Simulation summary

With GGA-PBE, we obtain for a 2D sheet of ordered Zr0.5Ti0.5Te2 (+1.5% biaxial strain in its plane) a work function φ of 4.85 eV.
With GGA-PBEsol, we obtain for Th2Ag (I4/mcm) (remark: without LO-TO splitting) a maximum zone-center phonon frequency (no LO-TO splitting) of 160 cm-1.
Calculations on WMo3Se2Te6 (Imm2) (+0.75% shear strain between [001] and [100]) with rVV10 (remark: doubtful) yield a harmonic mean of the directional hole effective masses of 1.337 m_e.
Calculations on B1 LiCl (+2% biaxial strain in the (001) plane, other dimensions held) with DFT-LDA yield an average electronic part of the relative permittivity of 3.047, a n_avg (long-wavelength limit, mean over directions) of 1.746 and a linear birefringence (e-ray index minus o-ray index) of -0.004. As measured, unstrained LiCl (Fm-3m) has an electronic permittivity of 2.7 (table mostly at 300 K) and a refractive index of 1.662 (at 589 nm, 298 K).
Calculations on Cu (Fm-3m) with PW91 yield a bulk modulus of 150 GPa. When Cu (Fm-3m) is measured, the bulk modulus is 140 GPa (cold-drawn).
Calculations on Ga2AlP3 (P3m1) (on the lattice of Ga2AlAs3) with B3LYP yield a calculated E_g of 2.28 eV.
With GFN1-xTB (tight binding), we obtain for Ge2Si (C2/m) (+1% biaxial strain in the (001) plane, other dimensions held) a lowest Γ-point phonon frequency excluding acoustic modes (imaginary reported as negative) of 73.45 cm-1.
Calculations on Zr6CAs5 (C2/m) with GGA-PBEsol yield a formation enthalpy of -1.11 eV/atom.
With r²SCAN, we obtain for a 2D sheet of ordered In0.5Ga0.5S a harmonic mean of the directional hole effective masses of 3.159 m_e.
With PET-MAD-S 1.6 (machine-learned potential), we obtain for ordered In0.5Al0.5N (Pmn2_1) a V/N of 12.7 Å3/atom.
Calculations on K3SbBi2O9 (P4/mmm) with GGA-PBEsol yield a V/N of 14.2 Å3/atom.
Calculations on ZrWN2 (zirconium tungsten nitride) (P3m1) with GGA-PBE yield a mass per unit volume of 11.23 g/cm3, an average nearest-neighbor distance ⟨d_NN⟩ of 2.225 Å, a cell parameter a of 2.960 Å, a c of 23.61 Å and a mean Zr-site bond distance (CN = 6) of 2.318 Å.
With GGA-PBE, we obtain for Ge2BiSb3Se8 (C222) a formation enthalpy of -0.18 eV/atom.
Calculations on anti-CdI2-type Ag2F with GGA-PBE yield a bulk modulus of 80 GPa.
With PBE+D3, we obtain for Al2NP (R3m) (-1% uniaxial strain along [1-100]) an energy difference ΔE with respect to the unstrained lattice of 0.653 meV per atom and a uniaxial stress (tension positive) of -1.535 GPa.
With PET-OMat-S+D3(BJ) (machine-learned potential), we obtain for Ga5Al3S8 (P3m1) a c44 of 11.37 GPa and a Poisson's ratio (Hill) of 0.243.
Calculations on wurtzite GaP with GGA-PBE yield an isotropic aggregate V_S of 3.553 km s⁻¹ and an elastic-constant Debye temperature T_D of 425.5 K. In the lab, GaP (F-43m) shows a transverse speed of sound of 3.75 km/s. In the lab, GaP (sphalerite, F-43m) shows a Debye temperature of 446 K.
With GGA-PBE, we obtain for SnMgTe2 (tin magnesium telluride) (R-3m) (at 3 GPa) a D(E) averaged from about 0.2 eV below to about 0.2 eV above E_F of 0.069 states/eV per atom.
With MACE-MPA-0 (machine-learned potential), we obtain for the Mn-Co-Pd-Ni compound MnCoPdNi (Pmm2) (+1.5% biaxial strain in the (001) plane) a V/N of 13.2 Å3/atom.
Calculations on Pb3Sn2TiO9 (lead tin titanium oxide) (Pm) with r²SCAN yield a mean Sn-site bond distance (CN = 6) of 2.057 Å.
With GFN1-xTB (tight binding), we obtain for ordered CoGe0.25Si0.75 (R3) (at 3 GPa) a lowest Γ-point phonon frequency excluding acoustic modes (imaginary reported as negative) of 147.3 cm-1.
Calculations on Pb3HfZr2O9 (lead hafnium zirconium oxide) (P3m1) with DFT-LDA yield a harmonic mean of the directional hole effective masses of 0.895 m_e.
Calculations on SmVB3C (Pbam) with GGA-PBE yield a cell parameter a of 5.845 Å, a b of 11.29 Å and a c of 3.662 Å.
Calculations on FeCoPtNi (Pmmm) with PET-OMat-S (machine-learned potential) yield a bulk modulus of 178 GPa.
Calculations on a 2D sheet of GeS (+2.4% biaxial strain in its plane) with PET-MAD-S 1.6 (machine-learned potential) yield an energy difference ΔE with respect to the unstrained lattice of 6.356 meV per atom and an average in-plane stress σ_2D (+ tensile, − compressive) of 0.959 N/m.
With GGA-PBE, we obtain for La2PbSnO6 (lanthanum lead tin oxide) (R-3) (+2.4% uniaxial strain along [11-20], other dimensions held) an energy difference ΔE with respect to the unstrained lattice of 4.848 meV per atom and a uniaxial stress (tension positive) of 4.159 GPa.
Calculations on MgAl2O4 (magnesium aluminum oxide) (Imma) (+1.2% biaxial strain in the (010) plane) with GGA-PBE yield a lowest Γ-point phonon frequency excluding acoustic modes (imaginary reported as negative) of 218.4 cm-1.
Calculations on rock-salt HfC (Fm-3m) with r²SCAN yield a V/N of 12.4 Å3/atom.
With PET-OMat-S+D3(BJ) (machine-learned potential), we obtain for MgB2Cl8 (P-3m1) a lowest Γ-point phonon frequency excluding acoustic modes (imaginary reported as negative) of -67.76 cm-1.
Calculations on ordered In0.5Ga0.5N (P-4m2) with r²SCAN yield a V/N of 13.4 Å3/atom.
With DFT-LDA, we obtain for In2AlP3 (indium aluminum phosphide) (P-3m1) a formation enthalpy of -0.14 eV/atom.
With GGA-PBEsol, we obtain for CdAs2O6 (P-31m) (+2% biaxial strain in the (0001) plane) a lowest Γ-point phonon frequency excluding acoustic modes (imaginary reported as negative) of 125.5 cm-1, an average electronic part of the relative permittivity of 4.375 and a n_avg (long-wavelength limit, mean over directions) of 2.092.